DFT results

Calculations on the (110) B2 ZrCo surface (film thickness 11.1 Å) with MVS (remark: not the ground state) yield a density of states within about 0.2 eV of the Fermi level of 0.635 states/eV per atom, a spin polarisation near the Fermi level of 28.15 % and a largest spin moment on one atom of 1.467 μB.
With HSE12s, we obtain for La5As4Bi (I4/mmm, tetragonal) a density of states within about 0.2 eV of the Fermi level of 0.051 states/eV per atom.
Calculations on the (100) surface of YPdAs2 (P4/nmm) (12.0 Å film) with r2SCAN+D3(BJ) yield a density of states within about 0.2 eV of the Fermi level of 0.558 states/eV per atom.
Calculations on the (100) La3Pt3Ni surface (Imm2, orthorhombic) (film thickness 6.0 Å) with PBEsol yield a density of states within about 0.2 eV of the Fermi level of 0.879 states/eV per atom.
Calculations on the (101) Ta5Nb4Pt surface (P4/mmm, tetragonal) (film thickness 9.6 Å) with vdW-DF-cx yield a density of states within about 0.2 eV of the Fermi level of 0.997 states/eV per atom.
With BEEF-vdW, we obtain for the (010) Sc4NS surface (C2/m, monoclinic) (film thickness 5.0 Å) a density of states within about 0.2 eV of the Fermi level of 1.282 states/eV per atom.
Calculations on Ti8Al (I4/mmm, tetragonal) with PBEsol yield a density of states within about 0.2 eV of the Fermi level of 1.210 states/eV per atom, a shear modulus (Hill average) of 49.37 GPa, a Young's modulus (Hill average) of 129.8 GPa, an elastic constant C11 of 194.1 GPa, an elastic constant C12 of 63.08 GPa and an elastic constant C13 of 97.49 GPa.
Calculations on Mn (P63/mmc, hexagonal) with WC yield a density of states within about 0.2 eV of the Fermi level of 1.358 states/eV per atom.